compound  symmetry  system  functional  work function [eV]
HfIrAs  Pnma  (112) surface  r2SCAN+rVV10  4.3
Cu₄Ge  I4/m  (121) slab  r²SCAN  4.8
PdPo  P63/mmc  (10-10) surface  r²SCAN  4.5
LiSnSb  P4/nmm  (100) slab  r²SCAN  3.7